crystal	symmetry	method	result
C12H16N2O4S2	P21	r2SCAN+rVV10	electron mass parallel to the b-axis 9.9 m_e; effective electron mass at 2° to the a direction 23 m_e
Pd2RuF8	C2/m	DFT (r2SCAN)	electron mass parallel to the b-axis 15 m_e
monoclinic SrCuIrO6	C2	DFT (r2SCAN)	electron mass parallel to the b-axis 6.4 m_e; effective electron mass at 8° to the a direction 7.7 m_e; electron effective mass m_e* at 8° from the (001) normal 21 m_e
monoclinic Ag3BS3	C2/c	DFT (r2SCAN)	effective mass m_n* for electrons 20° away from [101] 0.32 m_e; electron mass parallel to the b-axis 0.40 m_e; effective mass m_n* for electrons 3° away from [10−1] 0.50 m_e
monoclinic CaFe2AmO6	P21	r2SCAN+U	electron effective mass m_e* at 22° from the (001) normal 48 m_e
triclinic C12H21N2NaS	P-1	r2SCAN+rVV10	electron effective mass along [101] 11 m_e; effective electron mass at 30° to the a direction 42 m_e
triclinic C19H14FN3O3	P-1	r2SCAN+rVV10	effective mass m_n* for electrons 9° away from [11−1] 3.6 m_e; effective mass m_n* for electrons 26° away from [101] 8.4 m_e; electron effective mass at 22° from the b axis 24 m_e
trigonal NaTlUBr6	P-31c	r2SCAN+U	electron mass m* in the basal (ab) plane 20 m_e; electron effective mass along [001] 29 m_e
monoclinic K2Fe2CrSe4	C2/m	DFT (r2SCAN)	electron mass parallel to the b-axis 1.6 m_e; electron effective mass m_e* along the a direction 19 m_e
Sn5O6	P21/c	r2SCAN+rVV10	electron effective mass in a direction tilted 6 degrees from the c axis 0.30 m_e; electron mass parallel to the b-axis 1.1 m_e; conduction-band effective mass 6° off the bc-plane normal 1.5 m_e
monoclinic Cs2SiSeS2	C2/m	r2SCAN+rVV10	effective mass m_n* for electrons 13° away from [101] 0.83 m_e; electron mass parallel to the b-axis 2.9 m_e; effective mass m_n* for electrons 9° away from [10−1] 3.4 m_e
tetragonal ordered Cs0.5Li0.5AgCl2	I-42m	r2SCAN+rVV10	electron mass m* in the basal (ab) plane 0.36 m_e; electron effective mass along [001] 0.59 m_e
triclinic MgV3O6	P1	r2SCAN+U	electron effective mass at 7° from the normal to the ac plane 2.1 m_e; electron effective mass m_e* at 42° from the (001) normal 7.7 m_e; effective electron mass at 34° to the a direction 29 m_e
trigonal NaLiMoBr6	P-31c	r2SCAN+U+rVV10	electron mass m* in the basal (ab) plane 1.1 m_e; electron effective mass along [001] 0.74 m_e
C32H28CuN4O8	P-1	r2SCAN+rVV10	effective electron mass at 3° to the a direction 1.7 m_e; electron effective mass at 3° from the b axis 32 m_e
tetragonal NaAmW2O8	I-4	DFT (r2SCAN)	electron mass m* in the basal (ab) plane 15 m_e
orthorhombic K2InMoF6	Pmmn	r2SCAN+U	electron effective mass m_e* along the a direction 0.71 m_e; electron effective mass along [001] 1.7 m_e; electron mass parallel to the b-axis 9.1 m_e
orthorhombic TlMnScS3	Cmcm	DFT (r2SCAN)	electron effective mass along [001] 1.5 m_e; electron effective mass m_e* along the a direction 1.9 m_e; electron mass parallel to the b-axis 9.4 m_e
triclinic LiVHP2O7	P-1	r2SCAN+U	effective mass m_n* for electrons 18° away from [10−1] 0.52 m_e; effective mass m_n* for electrons 15° away from [101] 0.56 m_e; electron effective mass at 10° from the b axis 0.64 m_e
C20H13Br2P	P-1	r2SCAN+rVV10	electron effective mass at 14° from the b axis 2.2 m_e; effective electron mass at 22° to the a direction 3.7 m_e; electron effective mass m_e* at 18° from the (001) normal 9.0 m_e
orthorhombic ordered Cs0.5Li0.5PrS2	Cmcm	r2SCAN+rVV10	electron effective mass m_e* along the a direction 0.30 m_e; electron mass parallel to the b-axis 0.85 m_e; electron effective mass along [001] 1.7 m_e
tetragonal LiThNS	P4/nmm	DFT (r2SCAN)	electron mass m* in the basal (ab) plane 0.42 m_e; electron effective mass along [001] 17 m_e
SnTaF7	P21/m	DFT (r2SCAN)	electron effective mass in a direction tilted 11 degrees from the c axis 5.8 m_e; electron mass parallel to the b-axis 7.3 m_e; conduction-band effective mass 11° off the bc-plane normal 13 m_e
monoclinic K3TlPa2Se6	C2/m	r2SCAN+rVV10	electron mass parallel to the b-axis 6.0 m_e; electron effective mass m_e* at 14° from the (001) normal 22 m_e